First-principles data

Task: estimate the transition-state theory on r2SCAN+rVV10 result for one CO2 molecule in phosphosilicate glass (PSG) with P:Si = 1:8 (Si32P4O74 model) (diffusion bottleneck of a single cell, in an Si12O12 ring, centered 2.03 Å from the closest atom of the guest-free glass, closest contact d(C–O) = 2.42 Å) (remark: not checked against measurements; the glass is a bond-switching model; uncertain by an order of magnitude or more; a real film may be far more permeable).
Answer: log10 of the permeability in mol/(m s Pa) (that cell's, dilute gas, 200 °C) -21.7, log10 of the permeability in mol/(m s Pa) (that cell's, dilute gas, 400 °C) -19.9 and log10 of the permeability in mol/(m s Pa) (that cell's, dilute gas, 900 °C) -17.9

Q: What does transition-state theory on r2SCAN+rVV10 give for one HCl molecule in organosilicate glass (SiCOH) with two methyl groups to three Si (modelled as Si27C18O45H54) (at one cell's bottleneck, centred 1.64 Å from the nearest atom of the undisturbed glass, closest contact H to O 1.78 Å) (remark: not checked against measurements; the glass is a bond-switching model; may hold only below about 10^5 Pa; what the saddle joins is unconfirmed; one of the path's saddles is unconfirmed, so the barrier may be too low; a lower path may be missing; the top is approximate, as no saddle converged; uncertain by an order of magnitude or more; a real film may be far more permeable)?
A: The log10 of the permeability in mol/(m s Pa) (that cell's, dilute gas, 25 °C) is -17.5.

Q: What does transition-state theory on rev-vdW-DF2 on r2SCAN+rVV10 geometries give for one H2O molecule in amorphous SiBCN containing 8 atomic percent hydrogen (modeled as Si28B24N54C8H10) (remark: not checked against measurements; the glass is a bond-switching model; may hold only below about 10^-3 Pa; for the intact gas, which may also react with the glass; may be too low, as a cell with no path isn't counted; uncertain by an order of magnitude or more; a real film may be far more permeable; in some cells what the saddle joins is unconfirmed, or the barrier is only a lower bound for its path, or a lower path may be missing, or the gas only turns or shifts at the saddle)?
A: The log10 of the permeability in mol/(m s Pa) (dilute gas, 25 °C, median over 4 cells) is -23.7.

Task: estimate the transition-state theory on r2SCAN on r2SCAN+rVV10 geometries result for one CO2 molecule in carbon-bridged OSG (SiCOH) with bridging CH2:O = 1:3 (model Si32C16O48H32) (remark: not checked against measurements; the glass is a bond-switching model; may hold only below about 10^4 Pa; uncertain by an order of magnitude or more; a real film may be far more permeable; in some cells a lower path may be missing).
Answer: log10 of the permeability in mol/(m s Pa) (dilute gas, 25 °C, median over 5 cells) -27.6

Task: estimate the transition-state theory on r2SCAN+rVV10 result for one H2O molecule in BPSG with an atomic ratio B:P:Si = 3:2:14 (modeled as Si28B6P4O75) (at the limiting constriction of one cell, ringed by 7 Si, 1 B, 3 P and 11 O atoms, centre 2.12 Å from the nearest atom of the unperturbed matrix, nearest contact H–O at 1.80 Å) (remark: not checked against measurements; the glass is a bond-switching model; may hold only below about 10^2 Pa; uncertain by an order of magnitude or more; a real film may be far more permeable).
Answer: log10 of the permeability in mol/(m s Pa) (that cell's, dilute gas, 25 °C) -14.4

Q: What does transition-state theory on r2SCAN+rVV10 give for one Ar atom in Si30B8O72 glass (a borosilicate with cation ratio B:Si = 4:15) (diffusion bottleneck of a single cell, in an Si8O8 ring, centered 2.04 Å from the closest atom of the guest-free glass, closest contact d(Ar–O) = 2.73 Å) (remark: not checked against measurements; the glass is a bond-switching model; uncertain by an order of magnitude or more; a real film may be far more permeable)?
A: The log10 of the permeability in mol/(m s Pa) (that cell's, dilute gas, 200 °C) is -22.9, the log10 of the permeability in mol/(m s Pa) (that cell's, dilute gas, 400 °C) is -20.1 and the log10 of the permeability in mol/(m s Pa) (that cell's, dilute gas, 900 °C) is -17.2.

Q: What does transition-state theory on PBE0-D3(BJ) on r2SCAN+rVV10 geometries give for one Kr atom in fluorine-doped silicate glass (SiOF) with 7 at% F (Si36F8O68 supercell) (remark: not checked against measurements; the glass is a bond-switching model; uncertain by an order of magnitude or more; a real film may be far more permeable)?
A: The log10 of the permeability in mol/(m s Pa) (dilute gas, 200 °C, median over 5 cells) is -25.3, the log10 of the permeability in mol/(m s Pa) (dilute gas, 400 °C, median over 5 cells) is -22.0 and the log10 of the permeability in mol/(m s Pa) (dilute gas, 900 °C, median over 5 cells) is -18.6.

Task: estimate the transition-state theory on r2SCAN+rVV10 result for one Kr atom in amorphous SiO2 of low density (at one cell's bottleneck, in a ring of 8 Si and 8 O atoms, centred 2.72 Å from the nearest atom of the undisturbed glass, closest contact Kr to O 2.95 Å) (remark: not checked against measurements; the glass is a bond-switching model; may hold only below about 10^5 Pa; uncertain by an order of magnitude or more; a real film may be far more permeable).
Answer: log10 of the permeability in mol/(m s Pa) (that cell's, dilute gas, 25 °C) -16.5

Task: estimate the transition-state theory on r2SCAN+rVV10 result for one Ar atom in amorphous SiO_x network with stoichiometry x = 1.75 (represented by Si40O70) (diffusion bottleneck of a single cell, in an Si8O7 ring, centered 2.54 Å from the closest atom of the guest-free glass, closest contact d(Ar–O) = 2.77 Å) (remark: not checked against measurements; the glass is a bond-switching model; may hold only below about 10^5 Pa; uncertain by an order of magnitude or more; a real film may be far more permeable).
Answer: log10 of the permeability in mol/(m s Pa) (that cell's, dilute gas, 25 °C) -22.1

Q: What does transition-state theory on r2SCAN on r2SCAN+rVV10 geometries give for one He atom in silicon oxycarbide (amorphous, 9 at% C, 0 at% H, model formula Si42C10O64) (remark: not checked against measurements; the glass is a bond-switching model; uncertain by an order of magnitude or more; a real film may be far more permeable; in some cells the top is approximate, as no saddle converged)?
A: The log10 of the permeability in mol/(m s Pa) (dilute gas, 25 °C, median over 5 cells) is -15.9, the log10 of the permeability in mol/(m s Pa) (dilute gas, 200 °C, median over 5 cells) is -14.8, the log10 of the permeability in mol/(m s Pa) (dilute gas, 400 °C, median over 5 cells) is -14.2 and the log10 of the permeability in mol/(m s Pa) (dilute gas, 900 °C, median over 5 cells) is -13.6.

Task: estimate the transition-state theory on r2SCAN+rVV10 result for one He atom in hydrogenated amorphous silicon nitride (SiN:H) with 20% H (modelled as Si44N62H26) (at one cell's bottleneck, in a ring of 8 Si and 8 N atoms, centred 1.79 Å from the nearest atom of the undisturbed glass, closest contact He to H 1.99 Å) (remark: not checked against measurements; the glass is a bond-switching model; uncertain by an order of magnitude or more; a real film may be far more permeable).
Answer: log10 of the permeability in mol/(m s Pa) (that cell's, dilute gas, 25 °C) -25.7, log10 of the permeability in mol/(m s Pa) (that cell's, dilute gas, 200 °C) -21.1 and log10 of the permeability in mol/(m s Pa) (that cell's, dilute gas, 400 °C) -18.8

Q: What does transition-state theory on r2SCAN on r2SCAN+rVV10 geometries give for one Ar atom in amorphous GeS2 (remark: not checked against measurements; a learned potential made the glass; uncertain by an order of magnitude or more; a real film may be far more permeable; in some cells the top is approximate, as no saddle converged, or what the saddle joins is unconfirmed, or the barrier is only a lower bound for its path)?
A: The log10 of the permeability in mol/(m s Pa) (dilute gas, 25 °C, median over 5 cells) is -27.3, the log10 of the permeability in mol/(m s Pa) (dilute gas, 200 °C, median over 5 cells) is -22.3 and the log10 of the permeability in mol/(m s Pa) (dilute gas, 400 °C, median over 5 cells) is -19.7.

Q: What does transition-state theory on r2SCAN+rVV10 give for one H2 molecule in Al3O3N in non-crystalline form (passing through a ring of 5 Al, 2 N and 3 O at one periodic cell's bottleneck, centred 1.67 Å from the nearest atom of the undisturbed structure, closest contact 1.71 Å between H of the gas and O of the glass) (remark: not checked against measurements; a learned potential made the glass; bonds of the glass change; for the intact gas, which may also react with the glass; uncertain by an order of magnitude or more; a real film may be far more permeable)?
A: The log10 of the permeability in mol/(m s Pa) (that cell's, dilute gas, 25 °C) is -53.7, the log10 of the permeability in mol/(m s Pa) (that cell's, dilute gas, 200 °C) is -39.0 and the log10 of the permeability in mol/(m s Pa) (that cell's, dilute gas, 400 °C) is -31.5.

Task: estimate the transition-state theory on r2SCAN+rVV10 result for one He atom in HfAl2O5 in non-crystalline form (passing through a ring of 2 Al, 3 Hf and 5 O at one periodic cell's bottleneck, centred 1.63 Å from the nearest atom of the undisturbed structure, closest contact 1.99 Å between He of the gas and O of the glass) (remark: not checked against measurements; a learned potential made the glass; uncertain by an order of magnitude or more; a real film may be far more permeable).
Answer: log10 of the permeability in mol/(m s Pa) (that cell's, dilute gas, 25 °C) -41.6, log10 of the permeability in mol/(m s Pa) (that cell's, dilute gas, 200 °C) -31.2 and log10 of the permeability in mol/(m s Pa) (that cell's, dilute gas, 400 °C) -26.0

Q: What does transition-state theory on r2SCAN+rVV10 give for one NH3 molecule in hydrogenated amorphous silicon, with 10% H (modelled as H12Si108) (at one cell's bottleneck, centred 1.01 Å from the nearest atom of the undisturbed glass, closest contact N to Si 1.89 Å) (remark: not checked against measurements; a learned potential made the glass; bonds of the glass change; may hold only below about 10^-5 Pa; for the intact gas, which may also react with the glass; the gas only turns or shifts at the saddle; the barrier is only a lower bound for its path; a lower path may be missing; the top is approximate, as no saddle converged; uncertain by an order of magnitude or more; a real film may be far more permeable)?
A: The log10 of the permeability in mol/(m s Pa) (that cell's, dilute gas, 25 °C) is -87.1.

Q: What does transition-state theory on r2SCAN+rVV10 give for one H2O molecule in amorphous hydrogenated silicon carbide (a-SiC:H) containing 42 at.% hydrogen (Si40C44H60 model) (remark: not checked against measurements; the glass is a bond-switching model; uncertain by an order of magnitude or more; a real film may be far more permeable; in some cells a lower path may be missing, or what the saddle joins is unconfirmed, or the barrier is only a lower bound for its path)?
A: The log10 of the permeability in mol/(m s Pa) (dilute gas, 200 °C, median over 5 cells) is -26.7 and the log10 of the permeability in mol/(m s Pa) (dilute gas, 400 °C, median over 5 cells) is -23.4.